Computed values

Within DFT (PBE), MnAu (#123) is found to have a formation energy per atom of -0.04 eV/atom.